Simulation summary

| formula | symmetry | method | elastic constant (C15) [GPa] |
|---|---|---|---|
| rhombohedral Te | R-3 | r²SCAN+rVV10 | -6.9 |